- KIF4 in C2/m: PBE0 formation energy from the elements -1.95 eV atom⁻¹
- calcium copper fluoride (CaCu₂F₈) in #97: DFT-r2SCAN formation energy from the elements -2.29 eV atom⁻¹
- Lu2Mg2Co15 in R-3m: DFT-r2SCAN formation energy from the elements -0.04 eV atom⁻¹
- As₂O₃ in #1: r2SCAN+D4 formation energy from the elements -1.26 eV atom⁻¹; vs measured: As2O3 (phase not stated): formation enthalpy -157 kcal/mol (298 K)
- titanium chromium arsenide (TiCrAs) in #189: DFT (LDA) formation energy from the elements -0.68 eV atom⁻¹
- europium copper oxide (EuCuO₂) in #166: DFT-PBE formation energy from the elements -2.00 eV atom⁻¹
- intermetallic MnZn in #227: DFT-r2SCAN formation energy from the elements -0.10 eV atom⁻¹
- barium lead fluoride (BaPb₂F₆) in #139: HSEsol formation energy from the elements -2.94 eV atom⁻¹
- KAuTe2 in P4/mbm: HSEsol formation energy from the elements -0.56 eV atom⁻¹
- MnV(BO3)2 in P-1: r2SCAN+rVV10 formation energy from the elements -2.53 eV atom⁻¹
- Nb₂V₂O₇F₅ in #1: PBE+U formation energy from the elements -2.95 eV atom⁻¹
- LiBF₄ in #82: PBE0 formation energy from the elements -3.13 eV atom⁻¹; vs measured: LiBF4 (P3121): formation enthalpy -1838.4 kJ/mol (298 K)
- BPH₂F₆ in #1: r2SCAN+D4 formation energy from the elements -2.24 eV atom⁻¹
- magnesium iron chromium oxide (MgFe₂Cr₃O₈) in #166: DFT-r2SCAN formation energy from the elements -2.25 eV atom⁻¹
- Ho₂CuGe₄O₁₂ in #2: DFT-PBE formation energy from the elements -2.06 eV atom⁻¹
- Li4Cr2RuO7 in P1: r2SCAN+rVV10 formation energy from the elements -2.13 eV atom⁻¹
- hafnium iridium boride (HfIr₃B₂) in #191: DFT-r2SCAN formation energy from the elements -0.59 eV atom⁻¹
- As₂OI₄ in #2: r2SCAN+D4 formation energy from the elements -0.40 eV atom⁻¹
- lithium zinc silicide (Li₂ZnSi) in #194: DFT-PBE formation energy from the elements -0.29 eV atom⁻¹
- CaLa2Pt2 in P4/mbm: DFT-PBE formation energy from the elements -0.95 eV atom⁻¹
- GdHBr in #166: r2SCAN+rVV10 formation energy from the elements -1.42 eV atom⁻¹
- actinium cobalt vanadium oxide (Ac₂CoVO₆) in #12: DFT-r2SCAN formation energy from the elements -2.98 eV atom⁻¹
- Ba2SrSb2 in Pnma: DFT-r2SCAN formation energy from the elements -1.27 eV atom⁻¹
- NaAlF4 in Cmcm: r2SCAN0 formation energy from the elements -3.72 eV atom⁻¹